First-principles data

## diamond cubic Si (Fd-3m), Mg on Si's site, charge -1, spin 1/2, about C3v symmetry, nucleus: Si with 4 Si at 2.35 to 2.36 Å, 3.65 Å from the atom with the most spin, mean of 3 alike
DD-PBE0 on HSE06 geometries results
net unpaired spin inside the atomic Voronoi polyhedron: 0.035 electrons